Mg₃CdTa₄Cu₁₆ intermetallic (space group P-43m, cubic)
functional: PET-OMAD-S (machine-learned potential)
shear modulus (VRH average): 58.38 GPa
Young's modulus (Voigt–Reuss–Hill average): 153.7 GPa
Γ-point frequency of the computational cell's topmost phonon branch: 347.2 cm-1
formation energy referenced to the F-43m phases of MgTaCu₄ and CdTaCu₄: -1.617 meV/atom
polycrystalline Poisson's ratio ν (Hill average): 0.317
longitudinal wave velocity of the polycrystalline aggregate: 4.672 km/s

Al₄In₄N₂AsP₅ (space group Imm2, orthorhombic)
functional: PET-MAD-S 1.6 (machine-learned potential)
shear modulus (VRH average): 40.71 GPa
Young's modulus (Voigt–Reuss–Hill average): 104.7 GPa
Γ-point frequency of the computational cell's topmost phonon branch: 577.3 cm-1
formation energy referenced to the Amm2 phases of In₂Al₂NAs₃ and In₂Al₂NP₃: 3.886 meV/atom
polycrystalline Poisson's ratio ν (Hill average): 0.286
empirically estimated Vickers hardness: 6.147 GPa

aluminium nitride (space group P4₂/mnm, tetragonal)
functional: vdW-DF-cx
shear modulus (VRH average): 89.76 GPa
Young's modulus (Voigt–Reuss–Hill average): 230.7 GPa
elastic stiffness coefficient c11: 237.0 GPa
elastic stiffness coefficient c12: 142.1 GPa
elastic stiffness coefficient c13: 122.7 GPa
elastic stiffness coefficient c33: 385.2 GPa
expt.: AlN (P63mc): shear modulus 128 GPa (isotropic average); AlN (phase not stated): Young's modulus 320 GPa (298 K, sintered engineering ceramic, bending)

Mo₂W₃Al intermetallic (space group Cm, monoclinic)
functional: EAM (force field)
shear modulus (VRH average): 106.0 GPa
Young's modulus (Voigt–Reuss–Hill average): 277.6 GPa
Γ-point frequency of the computational cell's topmost phonon branch: 313.7 cm-1
formation energy referenced to the C2/m phases of Mo₅Al and W₅Al: -10.37 meV/atom
polycrystalline Poisson's ratio ν (Hill average): 0.309
longitudinal wave velocity of the polycrystalline aggregate: 5.384 km/s

TiCo₈ intermetallic (space group I4/mmm, tetragonal)
functional: EAM (force field)
shear modulus (VRH average): 57.19 GPa
Young's modulus (Voigt–Reuss–Hill average): 153.9 GPa
elastic stiffness coefficient c11: 267.7 GPa
elastic stiffness coefficient c12: 84.41 GPa
elastic stiffness coefficient c13: 146.4 GPa
elastic stiffness coefficient c33: 201.8 GPa

CsCl-type H₄NF
functional: GGA-PBEsol
shear modulus (VRH average): 26.52 GPa
Young's modulus (Voigt–Reuss–Hill average): 69.17 GPa
elastic stiffness coefficient c44: 24.63 GPa
isotropic aggregate VS: 3.795 km/s
elastic-constant Debye temperature TD: 712.5 K

V2TiO5 (space group Cmcm)
functional: PET-OMat-S (machine-learned potential)
shear modulus (VRH average): 66.10 GPa
Young's modulus (Voigt–Reuss–Hill average): 175.9 GPa
polycrystalline Poisson's ratio ν (Hill average): 0.331
longitudinal wave velocity of the polycrystalline aggregate: 8.088 km/s
isotropic aggregate VS: 4.067 km/s
elastic-constant Debye temperature TD: 594.2 K

CsRbV₂N₄ (cesium rubidium vanadium nitride) (space group F-43m, cubic)
functional: r²SCAN
shear modulus (VRH average): 45.32 GPa
Young's modulus (Voigt–Reuss–Hill average): 120.2 GPa
elastic stiffness coefficient c11: 155.8 GPa
elastic stiffness coefficient c12: 95.61 GPa
elastic stiffness coefficient c44: 59.66 GPa
polycrystalline Poisson's ratio ν (Hill average): 0.327

PdIrTe₃ (palladium iridium telluride) (space group Cmc2₁, orthorhombic)
functional: PET-OMat-S (machine-learned potential)
shear modulus (VRH average): 37.40 GPa
Young's modulus (Voigt–Reuss–Hill average): 99.27 GPa
polycrystalline Poisson's ratio ν (Hill average): 0.327
longitudinal wave velocity of the polycrystalline aggregate: 3.909 km/s
isotropic aggregate VS: 1.981 km/s
elastic-constant Debye temperature TD: 230.0 K

Ni₅PdTe₆Se₂ (space group R3m, rhombohedral)
functional: MACE-MPA-0 (machine-learned potential)
shear modulus (VRH average): 22.80 GPa
Young's modulus (Voigt–Reuss–Hill average): 62.20 GPa
Γ-point frequency of the computational cell's topmost phonon branch: 221.5 cm-1
formation energy referenced to the F-43m phases of PdNi₅Se₈ and PdNi₅Te₈: 9.929 meV/atom
polycrystalline Poisson's ratio ν (Hill average): 0.364
longitudinal wave velocity of the polycrystalline aggregate: 3.821 km/s

La₅PSb₄ (space group I4/mmm, tetragonal)
functional: PET-MAD-S 1.6 (machine-learned potential)
shear modulus (VRH average): 33.76 GPa
Young's modulus (Voigt–Reuss–Hill average): 82.37 GPa
elastic stiffness coefficient c11: 89.60 GPa
elastic stiffness coefficient c12: 43.37 GPa
elastic stiffness coefficient c13: 13.07 GPa
elastic stiffness coefficient c33: 122.8 GPa

BaCa3Zn4Sn4 (space group C2/m)
functional: PET-OMat-S (machine-learned potential)
shear modulus (VRH average): 27.46 GPa
Young's modulus (Voigt–Reuss–Hill average): 66.61 GPa
Γ-point frequency of the computational cell's topmost phonon branch: 193.9 cm-1
polycrystalline Poisson's ratio ν (Hill average): 0.213
longitudinal wave velocity of the polycrystalline aggregate: 3.831 km/s
isotropic aggregate VS: 2.314 km/s

InAlGa₂P₃As (space group Cm, monoclinic)
functional: PET-OMat-S+D3(BJ) (machine-learned potential)
shear modulus (VRH average): 39.23 GPa
Young's modulus (Voigt–Reuss–Hill average): 100.1 GPa
formation energy referenced to the Cmm2 phases of Ga₂Al₂P₃As and Ga₂In₂P₃As: 4.890 meV/atom
polycrystalline Poisson's ratio ν (Hill average): 0.275
empirically estimated Vickers hardness: 5.924 GPa
longitudinal wave velocity of the polycrystalline aggregate: 5.477 km/s

LiCuAg₂Cl₄ (lithium copper silver chloride) (space group I-42m, tetragonal)
functional: PET-OMAD-S (machine-learned potential)
shear modulus (VRH average): 2.90 GPa
Young's modulus (Voigt–Reuss–Hill average): 8.45 GPa
elastic stiffness coefficient c11: 35.77 GPa
elastic stiffness coefficient c12: 31.68 GPa
elastic stiffness coefficient c13: 36.29 GPa
elastic stiffness coefficient c33: 47.37 GPa

CaGe₃S₄ (space group Pm, monoclinic)
functional: r²SCAN+rVV10
remark: doubtful: this method may have relaxed the cell to another structure than the given one
shear modulus (VRH average): 29.40 GPa
Young's modulus (Voigt–Reuss–Hill average): 72.50 GPa

Ag2AuNTe4 (space group P-421m)
functional: PET-MAD-S 1.6 (machine-learned potential)
remark: doubtful: it relaxed to a cell whose proportions differ from the given one's by over 8%
shear modulus (VRH average): 10.97 GPa
Young's modulus (Voigt–Reuss–Hill average): 30.74 GPa
elastic stiffness coefficient c11: 68.23 GPa
elastic stiffness coefficient c12: 49.42 GPa
elastic stiffness coefficient c13: 45.77 GPa
elastic stiffness coefficient c33: 54.48 GPa

Mg₂AgAlSe₄ (magnesium silver aluminum selenide) (space group I-42m, tetragonal)
functional: MACE-MPA-0 (machine-learned potential)
shear modulus (VRH average): 17.05 GPa
Young's modulus (Voigt–Reuss–Hill average): 45.77 GPa
elastic stiffness coefficient c11: 64.07 GPa
elastic stiffness coefficient c12: 41.12 GPa
elastic stiffness coefficient c13: 40.85 GPa
elastic stiffness coefficient c33: 61.05 GPa

Zr4Ni8AlGaSb2 (space group C2/m)
functional: SevenNet-l3i5 (machine-learned potential)
shear modulus (VRH average): 42.49 GPa
Young's modulus (Voigt–Reuss–Hill average): 116.2 GPa
Γ-point frequency of the computational cell's topmost phonon branch: 330.4 cm-1
formation energy referenced to the P-3m1 phases of Zr₂Ni₄GaSb and Zr₂Ni₄AlSb: -0.017 meV/atom
polycrystalline Poisson's ratio ν (Hill average): 0.368
longitudinal wave velocity of the polycrystalline aggregate: 5.079 km/s

Ti4Co5Ag (space group P4/mmm)
functional: SevenNet-l3i5 (machine-learned potential)
shear modulus (VRH average): 44.80 GPa
Young's modulus (Voigt–Reuss–Hill average): 122.5 GPa
elastic stiffness coefficient c11: 199.9 GPa
elastic stiffness coefficient c12: 129.9 GPa
elastic stiffness coefficient c13: 128.1 GPa
elastic stiffness coefficient c33: 215.5 GPa

Ni₂AuSn intermetallic (space group I4/mmm, tetragonal)
functional: PET-OMat-S (machine-learned potential)
shear modulus (VRH average): 35.12 GPa
Young's modulus (Voigt–Reuss–Hill average): 97.48 GPa
elastic stiffness coefficient c11: 162.9 GPa
elastic stiffness coefficient c12: 135.4 GPa
elastic stiffness coefficient c13: 135.9 GPa
elastic stiffness coefficient c33: 161.6 GPa

Mo₂SSe₃ (space group Pmn2₁, orthorhombic)
functional: rVV10
shear modulus (VRH average): 31.80 GPa
Young's modulus (Voigt–Reuss–Hill average): 79.04 GPa
polycrystalline Poisson's ratio ν (Hill average): 0.243

Sn₂Be₂PAs₃ (space group C2, monoclinic)
functional: MACE-MPA-0 (machine-learned potential)
shear modulus (VRH average): 37.81 GPa
Young's modulus (Voigt–Reuss–Hill average): 95.41 GPa
polycrystalline Poisson's ratio ν (Hill average): 0.262

Y₄P₄Te₃Se (space group Cm, monoclinic)
functional: PET-MAD-S 1.6 (machine-learned potential)
shear modulus (VRH average): 34.78 GPa
Young's modulus (Voigt–Reuss–Hill average): 87.09 GPa
Γ-point frequency of the computational cell's topmost phonon branch: 347.7 cm-1
formation energy referenced to the P21/m phases of YPSe and YPTe: 14.71 meV/atom
polycrystalline Poisson's ratio ν (Hill average): 0.252
longitudinal wave velocity of the polycrystalline aggregate: 4.388 km/s

Fe₃Co₂Pt₇Ni₂ intermetallic (space group P4/mmm, tetragonal)
functional: PET-OMat-S (machine-learned potential)
shear modulus (VRH average): 89.08 GPa
Young's modulus (Voigt–Reuss–Hill average): 226.9 GPa
elastic stiffness coefficient c11: 322.2 GPa
elastic stiffness coefficient c12: 52.53 GPa
elastic stiffness coefficient c13: 125.3 GPa
elastic stiffness coefficient c33: 254.2 GPa